Simulation summary

r2SCAN+rVV10 gives BaPbSn (P6_3mc) a bulk elastic modulus of 34 GPa.
r²SCAN predicts that Co6PdPt (P4/mmm) has a bulk elastic modulus of 211 GPa.
r²SCAN predicts that Zn2OS (I-42d) has a bulk elastic modulus of 108 GPa.
r²SCAN predicts that L21 Ir2MnGa has a bulk elastic modulus of 238 GPa.
r²SCAN predicts that SrMo5O8 (P2_1/c) has a bulk elastic modulus of 185 GPa.
r²SCAN gives Mn3Pt (P-4m2) a bulk elastic modulus of 122 GPa. Experiment gives Mn3Pt (Pm-3m) a bulk modulus of 111 GPa.
r²SCAN predicts that CuBO2 (I-42d) has a bulk elastic modulus of 226 GPa.
r2SCAN+rVV10 predicts that KInSn4S10 (C2/m) has a bulk elastic modulus of 32 GPa.
r2SCAN+rVV10 predicts that PaSn (Fm-3m) (no spin) has a bulk elastic modulus of 91 GPa.
r²SCAN gives Ca2Pd2Te (R-3m) a bulk elastic modulus of 59 GPa.
r²SCAN predicts that La3Mn2N6 (I4/mmm) has a bulk elastic modulus of 160 GPa.
r²SCAN gives Mg2ScV3N6 (C2/m) a bulk elastic modulus of 232 GPa.
r²SCAN gives LiTa27O27 (P4/mmm) a bulk elastic modulus of 279 GPa.
r²SCAN predicts that PbIn2S4 (Pnma) has a bulk elastic modulus of 63 GPa.
r2SCAN+U gives Fe2TiO4 (P2/c) a bulk elastic modulus of 114 GPa. In experiments on Fe2TiO4 (spinel, Fd-3m), the bulk modulus is 147 GPa.
r²SCAN predicts that Th2Se3 (P42/nmc) has a bulk elastic modulus of 89 GPa.